rhombohedral Pb<sub>8</sub>S<sub>3</sub>Se<sub>4</sub>Te (No. 160) was studied in PET-MAD-S 1.6 (machine-learned potential) (remark: without LO-TO splitting), where its highest-frequency Γ mode without LO–TO splitting equals 226 1/cm.